Simulation summary

Se3Cl2 (space group P2_1/c)
functional: HSE06@PBE
calculated lowest direct band-gap energy E_dir: 2.399 eV

Ti2Ta (space group P3m1)
functional: r²SCAN+rVV10
remark: doubtful: this method may have relaxed the cell to another structure than the given one
N(E) within ~0.4 eV of E_F: 1.147 states/eV per atom

TiGaCl6 (space group R3)
functional: PBE0
largest on-site spin moment: 0.807 Bohr magnetons

Pb2SnI6 (space group P3m1), under biaxial strain of +4.5% in the (0001) plane
functional: MS2
calculated band gap: 2.0 eV

hexagonal molybdenum monophosphide, under biaxial strain of -1.2% in the (0001) plane
functional: SevenNet-l3i5 (machine-learned potential)
lowest ω_opt(Γ) (< 0 if imaginary): 338.1 cm-1

Zr8C3N5 (space group Cm)
functional: WC
N(E) within ~0.4 eV of E_F: 0.269 states/eV per atom

SbBiNAs (space group R3m)
functional: LAK
remark: doubtful: it includes the strain energy of another functional's geometry
formation enthalpy: 0.6 eV/atom

β-trisilicon tetranitride (space group P6_3/m), relaxed from P63/m
functional: HSEsol
calculated band gap: 5.7 eV
measured: Si3N4 (amorphous): band gap 5.0 eV (298 K)

TiTa3Co8 (space group P-4m2), under biaxial strain of -2% in the (001) plane
functional: DFT (PBEsol)
remark: doubtful
ΔE vs. the undeformed cell: 13.92 meV/atom

Si2GeO6 (space group C2), biaxially strained by +2.4% in the (001) plane, cell otherwise fixed
functional: DFT (PBEsol)
average electron effective mass: 0.54 m0

Cu2OSe (space group P-4m2), +2.25% shear strain between [100] and [001]
functional: DFT (PBEsol)
N(E) within ~0.2 eV of E_F: 0.438 states/eV per atom
average band velocity magnitude at E_F: 4.727 10⁵ m/s

ordered NiGe0.5Si0.5 (space group Pmn2_1), +0.75% [001] uniaxial strain
functional: DFT (PBEsol)
longest Ni bond length in the first coordination shell: 2.832 Å
average lateral strain: -0.259 %

Cr3MnSe4 (space group P2/m), +3.6% [100] uniaxial strain
functional: DFT (PBEsol)
cell volume per atom: 17 Å^3/atom

SbNiS3 (space group C2/m)
functional: r²SCAN+rVV10
formation enthalpy: -0.2 eV/atom

ScAs (space group Fm-3m), on the lattice of YAs
functional: SevenNet-0 (machine-learned potential)
longitudinal wave velocity of the polycrystalline aggregate: 3.548 km/s
polycrystalline transverse sound velocity: 1.952 km/s
elastic-constant Debye temperature T_D: 221.7 K

Na2Li2V5O12 (space group P-3)
functional: PBE+U
formation enthalpy: -2.4 eV/atom

CdZnNbVO7 (space group P1), biaxially strained by -3% in the (001) plane, cell otherwise fixed
functional: PBEsol0
calculated band gap: 5.1 eV

LiNbSe3 (space group P4mm)
functional: r²SCAN+rVV10
formation enthalpy: -0.7 eV/atom

MoSeTe (space group P-3m1)
functional: rev-vdW-DF2
calculated lowest direct band-gap energy E_dir: 1.227 eV

tungsten(IV) telluride, 2D form
functional: DFT (PBEsol)
work function Φ: 4.4 eV

TaNb2AsO10 (space group P-4)
functional: PET-OMat-S+D3(BJ) (machine-learned potential)
second-order elastic constant C44: 40.42 GPa

scandium orthoniobate (space group P-4m2)
functional: DFT (LDA)
cell volume per atom: 10 Å^3/atom

ordered Ge0.5Si0.5O2 (space group Cmmm), +0.5% [100] uniaxial strain
functional: GLLB-SC
calculated lowest direct band-gap energy E_dir: 4.902 eV

InGaAlP3 (space group Imm2)
functional: DFT (PBE)
direction-averaged hole mass m_h (harmonic mean): 0.242 m0
Hill-averaged shear modulus G_H: 41.98 GPa
Young's modulus E in the Hill approximation: 105.3 GPa
polycrystalline Poisson's ratio ν (Hill average): 0.255
Vickers hardness (empirical model): 6.339 GPa